DFT results

crystal & symmetry & case & functional & remark & result \\
\hline
amorphous InGaZnO4 quenched at 3 K/ps & - & Zn atom (bonded to 4 O and 1 H; to 4 O without the defect; 2.16 Å from the defect) at an O vacancy holding one H (charge -1; as H on metal; the missing O was bonded to 2 In, 1 Ga and 1 Zn; nearest metals Zn at 1.7 Å, Ga at 1.7 Å, In at 2.0 Å, In at 2.3 Å and Zn at 3.2 Å) & LAK on r2SCAN geometries & such values missed their lab check; a learned potential made the glass; it may ionize in a larger cell; metals trap two of the electrons, and in HSE06 such forms are almost never as stable as charge +1 & C_Q (e²qQ/h) of ⁶⁷Zn -19.2 MHz \\
beta-Si3N4 & P63/m & O on N's site next to Si on N's site, in its lowest form at each charge & DFT (r2SCAN) & not checked against measurements & relaxation volume (charge state -2, electron reservoir at the VBM) 16.9 Å^3; relaxation volume in charge state -2 with the Fermi level at the conduction band minimum 12.3 Å^3; change in formation energy per unit tensile biaxial strain in the (001) plane for charge state -2 with the Fermi level at the valence band maximum -402 meV/%; dE_f/dε for uniaxial stress ∥ [100] (ε > 0 in tension, q = -2, EF = E_VBM, min. over orientations) -172 meV/%; maximum strain derivative of the defect formation energy over orientations, uniaxial tension along [100], charge state -2, Fermi level at the VBM -66 meV/% \\
zincblende ZnTe & - & Al_i defect, Δμi = 0 for all elements, relative to the elemental phases & rev-vdW-DF2 with HSE06 band edges & a lower state may be missing; the guest may have taken a host atom's site; not checked against measurements & defect formation enthalpy with the Fermi energy at midgap 2.13 eV; q minimizing the formation energy E_f(q) at EF = Eg/2 above the VBM 1 e \\
adsorption structure of NF3 on dehydrated a-SiO2 bearing 1.4 free OH nm⁻² and strained, surface-exposed silicon atoms & - & coverage 0.69 per nm², reacted: split into NOF (with O from the surface, unbound) and 2 × F (on Si), 2 F-N bonds opened & r2SCAN+rVV10 & this method missed its lab check; one small patch, and a learned potential made the glass; the surface is metastable, as it has a lower form; other products may be lower & ΔE_ads, reactive, from the gas phase (exothermic < 0) -5.43 eV \\